| Formula | Space group | System | Theory | Remark | Result |
|---|---|---|---|---|---|
| dissociation of adsorbed AlH2Cl into adsorbed AlH2 and Cl on the Al/Rh-terminated RhAl(110) surface | - | - | rev-vdW-DF2 | this method missed its lab check | energy barrier for the surface reaction from the adsorbed initial state 0.63 eV; transition-state energy referenced to the vapor-phase reactant -2.51 eV |
| a-HfO2 (6.7 OH/nm²) | - | reaction O-H* + HfCp(NMe2)3 → O-Hf(C5H5)(NMe2)2* + HNMe2 (HfCp(NMe2)3 = (cyclopentadienyl)tris(dimethylamido)hafnium) at a full inhibitor layer of methanethiol (bound by MeSH + OH* → CH3S* + H2O; 3.3 per nm²), less one molecule per cell,, cell footprint 1.19 nm² | optB88-vdW//r2SCAN+rVV10 | not checked against measurements; one patch of a glass that a learned potential made | energy of the transition state with respect to the separated reactants -1.08 eV; energy barrier with respect to the adsorbed state 0.37 eV; TS energy on the inhibited surface relative to that on the uninhibited surface, each at its best site 0.65 eV; energy of the separated products relative to the separated reactants -1.17 eV |
| a Si dangling bond (backed by three C) with added F near the interface of SiO2 on 4H-SiC(1-100) | - | 0.4 Å into the 4H-SiC from interface 2 | HSE06 | one site in one model; a nearby site is lower; a lower state of another sort isn't counted; the site was built around H, so may be tight; a lower structure may be missing; not checked against measurements | binding energy of F relative to a free F atom (positive if bound), charge state 0 before and after binding 6.18 eV |
| gaseous SeMeBr⁺ | - | doublet, cation of: bromo(methyl)selenium | ωB97X-D3(BJ) | - | Hirshfeld atomic charge of Se 0.53 e; sum of Hirshfeld atomic charges over the CH3 ligand 0.22 e; Hirshfeld atomic charge of Br 0.25 e; net Hirshfeld spin population at the Se site 0.71; Hirshfeld spin population of the methyl group 0.06; net Hirshfeld spin population at the Br site 0.23 |
| thermal rhodium ALD on Rh(211) with CpRh(η4-butadiene) pulsed first and NH3 second | - | doses: 10 Pa for 2 s then 100 Pa for 10 s, with 5 s purges | a mean-field microkinetic model on r2SCAN+rVV10//rev-vdW-DF2 (worse than guessing on published processes) | this model missed its lab check; every site acts as a step edge in the model; the precursor already loosens a ligand as it lands; the model has no sink for the precursor's carbon, so any that stays limits growth; no sign that the precursor is stable; the slab's lower magnetic state isn't used | maximum deposition temperature within the ALD window, scanned from 50 to 400 °C 400 °C |
| the gas-phase ion-pair formation e⁻ + BH2(SiMe3) → BH2⁻ + SiMe3⁺ + e⁻ | - | - | PBE0-D3(BJ)//ωB97X-D3(BJ) | not checked against measurements; a ground state's spin is unsure | E_th (thermochemical, 0 K) 9.42 eV |
| amorphous SiO2 with 4.1 OH per nm² | - | reaction [C5H9O2]* + Mo(CO)6 → [C5H9O2]Mo(CO)5* + CO at a full inhibitor layer of pivalic acid (bound by tBuCOOH + OH* → C5H9O2* + H2O; 2.8 per nm²), less one molecule per cell,, 1.45 nm² cell | rev-vdW-DF2//r2SCAN+rVV10 | not checked against measurements; an unconfirmed saddle; one patch of a glass that a learned potential made; the slab has a lower form | energy of the transition state with respect to the separated reactants 0.77 eV; energy barrier with respect to the adsorbed state 1.35 eV |
| trisilylamine adsorbed on bare θ-TaN(0001), ending in Ta | - | molecular adsorption, coverage 1.12 nm⁻² | rev-vdW-DF2 | the same calculation in r2SCAN+rVV10 missed its lab check; the surface is metastable, as it has a lower form; at best metastable, as a reacted form is lower in r2SCAN+rVV10 | E_ad (negative values indicate attraction to the surface) -7.16 eV |
| dissociation of adsorbed SiF2I2 into adsorbed SiFI2 and an adsorbed F atom on Si-terminated MnP-type RhSi(011) (axes b < a < c) | - | - | RPBE//rev-vdW-DF2 | the path may rise further; only an estimate, as no saddle converged; further bonds break past the saddle; the reactant is unbound in this method, so this means little | energy barrier for the surface reaction from the adsorbed initial state 0.35 eV |
| tetragonal (P42/nmc) ZrO2 with Y on 6.25% of the cation sites and Nb on 6.25% of the cation sites | - | stress-free, one quasi-random Zr28Y2Nb2O64 cell | r2SCAN+rVV10 | not checked against measurements | computed band gap (counting any defect levels) 3.75 eV |
| Cl scission step SiCl3OC(CH3)(CHC(CH3)(O))* → SiCl2OC(CH3)(CHC(CH3)(O))* + Cl* on the Co/Si termination of CoSi(100) | - | - | rev-vdW-DF2 | not checked against measurements; a lower, chelated state may have been missed | energy change of the surface reaction, each species adsorbed on its own -1.19 eV |
| decomposition of adsorbed Al(acac)I2 to adsorbed Al(acac)I plus one I adatom on the Al/Sc termination of Al3Sc(111) | - | acac: acetylacetonate | rev-vdW-DF2 | this method missed its lab check | energy barrier for the surface reaction from the adsorbed initial state 0.16 eV; transition-state energy referenced to the vapor-phase reactant -2.17 eV |
| NHNH_ad → 2 NH_ad on Ru(10-15) | - | - | optB88-vdW//rev-vdW-DF2 | the same calculation in rev-vdW-DF2 missed its lab check | energy barrier for the surface reaction from the adsorbed initial state 0.62 eV; transition-state energy referenced to the vapor-phase reactant -2.45 eV |
| tetragonal P42/nmc HfO2 with La substituting 6.25% of the cation sites and charge-compensating vacancies on 1.56% of the O sites | - | on a (001) polar-phase template at -3% epitaxial strain, in its own energetically favored orientation, one Hf30La2O63 quasirandom configuration | r2SCAN+rVV10 | not checked against measurements; the tetragonal cell is distorted, and is tetragonal only on average | shortest pseudocubic lattice parameter 4.892 Å; b_pc (a_pc ≤ b_pc ≤ c_pc) 5.106 Å; pseudocubic long-axis length 5.211 Å |
| SiN(ads) on RuAl(100) with Al termination | - | - | optB88-vdW//rev-vdW-DF2 | the same calculation in rev-vdW-DF2 missed its lab check | formation energy relative to NH3(g), SiH4(g) and H2(g) -0.08 eV |
| a-InZnO (In:Zn = 1:3) | - | O atom (bonded to 2 In and 2 Zn; 3.27 Å from the defect) at interstitial H (charge -1; as H on metal; nearest metals Zn at 1.7 Å, Zn at 1.7 Å, Zn at 2.9 Å, In at 2.9 Å and Zn at 3.1 Å) | HSE06 on r2SCAN geometries | such values missed their lab check; a learned potential made the glass; usually not the lowest form at this charge | ¹⁷O NMR quadrupolar coupling parameter C_Q 3.23 MHz |
| aqueous cleavage of the Si-O bond of Si(CH3)3-OSi(OH)3 (a cluster model of a silylated oxide or low-k film) by HF with acetic acid | - | reactants plus 3 explicit H2O, preformed etchant complex conc. 1 M, associative mechanism | B3LYP-D4/C-PCM | this method missed its lab check | rise in G at 25 °C evaluated between the same two points as the ωB97M-V barrier 98.9 kJ/mol |
| second transition state in the aqueous cleavage of the Si-N bond of Si(NH2)3-NHSiH3 (a cluster model of silicon nitride) by acid hydrolysis with H3O⁺ | - | 3 further explicit waters, etchant at 1 mol/L, associative path; at this point: 3 H transfers | B3LYP-D4/C-PCM | - | distance between the central Si and the leaving N 1.739 Å; absolute value of the imaginary frequency 192 cm⁻¹ |
| aqueous half-reaction [Cu(NO3)2(H2O)4] + e⁻ ⇌ [Cu(NO3)2(H2O)2]⁻ + 2 H2O | - | ligand, in any protonation state: nitrate | ωB97M-V/C-PCM//B3LYP-D4 with no outer waters and a literature proton hydration energy | the same calculation in ωB97M-V/SMD missed its lab check | standard electrode potential vs SHE 0.67 V |
| isolated Ir_ad on Cu(110) (biaxial tension, ε = 1.5%) | - | - | PBEsol | not checked against measurements; the adatom is metastable, as it's lower once it enters or rearranges the surface | hopping barrier along the easiest diffusion direction 0.542 eV; ΔE_hop, second easiest direction 2.361 eV; adatom–substrate atom exchange barrier 0.321 eV |
| defect complex of Al_Ga and F near the interface of amorphous Al2O3 on amorphous InGaZnO4 | - | 2.2 Å from interface 1 on the amorphous InGaZnO4 side | HSE06 | one site in one model | total spin magnetic moment (q = +1) 0.00 μB |
| Si(001)/SiO2 interface | - | Si dangling bond (backed by three Si, a model of the Pb1 centre) with added H near the interface, 0.7 Å from interface 2 on the Si side | HISS | one site in one model; a lower structure may be missing; the same calculation in HSE06 missed its lab check | reaction energy ΔE for passivation with a reservoir of H2 molecules (Fermi level in the middle of the silicon band gap, negative when exothermic) -1.28 eV |
| zinc-blende Ge0.5Si0.5 | - | Gd-on-Ge substitution | r2SCAN | - | Bader charge of the Gd atom in charge state +1 1.49 e; Bader charge of the Gd atom in charge state 0 1.49 e; Bader charge of the Gd atom in charge state -1 1.51 e |
| ligand exchange between ZrF4 and SiH3N(CH3)2 to give Zr(N(CH3)2)F3 and SiH3F in the gas phase | - | - | collision-limit rate theory on PW6B95-D3(BJ)//ωB97X-D3(BJ) | not checked against measurements; no saddle was found, and the real rate may be far lower; a second search found a slower path, over a saddle | upper-bound log₁₀[k_∞(100 °C)/(cm³ molec⁻¹ s⁻¹)] -11.9; upper-bound log₁₀[k_∞(200 °C)/(cm³ molec⁻¹ s⁻¹)] -11.3; upper-bound log₁₀[k_∞(300 °C)/(cm³ molec⁻¹ s⁻¹)] -11.0; upper-bound log₁₀[k_∞(400 °C)/(cm³ molec⁻¹ s⁻¹)] -10.7 |
| InGaZnO4 in the amorphous phase | - | Ga atom (neighbours O at 1.90, 1.94, 2.02 and 2.15 Å; H at 1.56 Å; nearest metal Ga at 2.95 Å; 1.56 Å from the defect) at an O vacancy holding one H (charge -1; as H on metal; the missing O was bonded to 2 Ga and 1 Zn; nearest metals Ga at 1.9 Å, Zn at 2.5 Å, Ga at 2.9 Å, Ga at 3.1 Å and In at 3.6 Å) | HSE06 on r2SCAN geometries | such values missed their lab check; a learned potential made the glass; metals trap two of the electrons, and in HSE06 such forms are almost never as stable as charge +1; includes a lasting rearrangement of the glass | ⁷¹Ga C_Q -25.8 MHz; asymmetry parameter η of the electric field gradient tensor 0.73 |
| GaSb | F-43m | O on Sb's site at the intrinsic stacking fault on (111), charge +1 | PBEsol on r2SCAN geometries | not checked against measurements | dopant segregation energy at the site closest to the fault plane, taken from the side of the polar fault with the lower dopant energy, negative values meaning segregation is favored -0.042 eV |
| a-Si3N4 with 4.3 NH2/nm² and 4.3 NH/nm² | - | reaction NH2* + HCOOH → O2CH* + NH3, 1.16 nm² periodic slab, gas held at 10 Pa | transition-state theory on HSE06-D3(BJ)//r2SCAN+rVV10 | r2SCAN+rVV10 missed its lab check on sticking probabilities; its edge-sharing tetrahedra may be unusually reactive; one patch of a glass that a learned potential made; the slab has a lower form | Arrhenius activation energy for reaction from the adsorbed state (250 °C) 1.05 eV; log10[k(250 °C)/s⁻¹] for the adsorbed precursor state reacting 3.4; lg(k_rev/s⁻¹), T = 250 °C 5.0; log10 γ (γ = reaction probability per collision) at 250 °C -4.7 |
| one added water molecule (whole or as two hydroxyls) in amorphous In-Zn oxide (In:Zn = 1:1) | - | at a site beside a void where it rests at charge 0 as two hydroxyls, with O bonded to Zn at 1.99 Å, Zn at 2.12 Å, Zn at 2.47 Å, and O bonded to Zn at 2.02 Å, In at 2.22 Å, Zn at 2.36 Å, Fermi level at the conduction band minimum, against water vapour | r2SCAN | a learned potential made the glass; not checked against measurements, and a related check on crystals missed; without dispersion; one site in one model | E_form, charge state 0 -0.83 eV |
| gaseous GeCl3(NHtBu) | - | name: (tert-butylamino)trichlorogermane | ωB97M-V//ωB97X-D3(BJ) | not checked against measurements | IP_vert 9.43 eV; AEA 1.38 eV; vertical detachment energy of the anion 3.14 eV |
| F atom transfer from adsorbed SiFN(CH3)2 to the Si-terminated (112) surface of tetragonal MoSi2, leaving SiN(CH3)2* | - | - | r2SCAN+rVV10//rev-vdW-DF2 | the same calculation in rev-vdW-DF2 missed its lab check; the surface itself rearranges | energy barrier for the surface reaction from the adsorbed initial state 1.11 eV |
| Rh2Si | Pnma | r2SCAN structure, axes b < a < c | r2SCAN + SOC + Boltzmann transport with a constant relaxation time | the same calculation in r2SCAN missed its lab check on Hall coefficients for a constant mean free path | ordinary Hall effect (OHE) coefficient in a weak a-axis magnetic field at 295 K (negative for electrons) 0.374 ×10⁻¹⁰ m³/C; weak-field ordinary Hall coefficient at 295 K with the magnetic field along the b axis -3.38 ×10⁻¹⁰ m³/C; normal Hall coefficient at 295 K in a weak magnetic field parallel to c (negative for n-type conduction) -2.82 ×10⁻¹⁰ m³/C; direction-averaged initial slope dρ_H/dB of the ordinary Hall resistivity at 295 K (negative if electron-like) -1.94 ×10⁻¹⁰ m³/C |
| bare (110)-oriented molybdenum surface | - | Si atom (in C3H9Si; bonded to 3 C, and to 3 Mo of the surface) of the adsorbed product of the step SiMe3(NMe2) → SiMe3* + NMe2*, 0.89 nm⁻² coverage | r2SCAN on r2SCAN+rVV10 geometries | the product may have lower forms | Bader effective charge of silicon in the ground state 1.72 e; Bader charge of Si with the core hole (hole charge included) 0.88 e; number of electrons gained by the adsorbate on core-hole formation from Bader analysis, which overestimates the charge transfer 0.88 |